Simulation summary

compound & space group & case & functional & remark & ΔHf [eV/atom] & expt. \\
\hline
InHgTeI & No. 156 & - & optB88-vdW & - & -0.51 & - \\
ordered In₀.₅Al₀.₅As₀.₅Sb₀.₅ & No. 11 & - & AM05 & doubtful: it includes the strain energy of another functional's geometry & -0.04 & - \\
As2S2Se & Pnnm & - & PET-OMAD-S+D3(BJ) (machine-learned potential) & doubtful & -0.12 & - \\
AlNaCs₂I₆ & No. 164 & - & r²SCAN & - & -1.46 & - \\
LaFe3Ge2 & P63/mmc & spins ferromagnetic & GGA-PBEsol & - & -0.43 & - \\
AuNaI₆ & No. 2 & - & PET-OMAD-S (machine-learned potential) & - & -0.52 & - \\
Ga₄As₃N & No. 221 & - & HSE06 & doubtful: it includes the strain energy of another functional's geometry & 0.33 & - \\
Sn4H6Cl10Ge4 & P-1 & - & r2SCAN+D3(BJ) & - & -0.50 & - \\
GaSb₂Se & No. 12 & C2/m starting geometry & GGA-PBEsol & - & -0.15 & - \\
As₂O₂Se & No. 139 & - & HSE06 & doubtful: it includes the strain energy of another functional's geometry & -0.36 & - \\
Ba3PbO4 & Cmmm & - & MACE-MPA-0 (machine-learned potential) & - & -2.23 & - \\
ordered Sn₀.₅Ge₀.₅P & No. 122 & - & PET-MAD-S 1.6 (machine-learned potential) & - & 0.17 & - \\
1:2 ordered perovskite Nb₂CoBa₃O₉ & - & - & r²SCAN & - & -2.99 & - \\
AlGaNi₂Sr & No. 119 & - & BLYP & doubtful: it includes the strain energy of another functional's geometry & -0.41 & - \\
YMg₄La₃ & No. 123 & - & r²SCAN & - & -0.13 & - \\
BiAuSr & No. 187 & - & RPA@r2SCAN & - & -0.74 & - \\
Bi₃ScSb₂Te₉ & No. 156 & - & vdW-DF2 & - & -0.34 & - \\
Ta2FeZn & P4/mmm & - & MACE-MPA-0 (machine-learned potential) & - & -0.01 & - \\
ordered BaSi₁.₅Ge₀.₅ & No. 44 & - & GGA-PBEsol & - & -0.43 & - \\
CrTa₃ZrN₅ & No. 160 & - & r²SCAN & - & -1.14 & - \\
FeLa₂O₄ & No. 139 & - & GGA-PBEsol & - & -2.78 & - \\
WZnO₄ & No. 5 & - & HSE06 & - & -1.81 & WZnO4 (monoclinic, P2/c): formation enthalpy = -1273.8 kJ/mol (298 K) \\
BeZn4S3Se2 & R3m & - & GGA-PBEsol & - & -0.77 & - \\
WPO₅ & No. 15 & - & optPBE-vdW & doubtful: it includes the strain energy of another functional's geometry & -2.23 & - \\
Sn₄In₂CuAu & No. 156 & - & GGA-PBEsol & - & -0.03 & - \\
In₄As & No. 164 & - & RPA@r2SCAN & doubtful: it includes the strain energy of another functional's geometry & 0.10 & - \\
Co₄RhHf₅ & No. 123 & - & LDA & doubtful: it includes the strain energy of another functional's geometry & -0.51 & - \\
SnVTi₂ & No. 131 & - & GGA-PBEsol & - & -0.24 & - \\
Ga₆InSb₇ & No. 160 & - & vdW-DF2 & doubtful: it includes the strain energy of another functional's geometry & -0.09 & - \\
Ca4Hf3O10 & I4/mmm & - & LDA & doubtful: it includes the strain energy of another functional's geometry & -3.66 & - \\
Cs₃PSeS₂ & No. 8 & ordering with Cm symmetry, 33% of pairs unlike & SCAN & doubtful: it includes the strain energy of another functional's geometry & -1.11 & - \\
SrCaIr3Rh & R-3m & R-3m order with 75% unlike pairs & PET-OMat-S (machine-learned potential) & - & -0.35 & - \\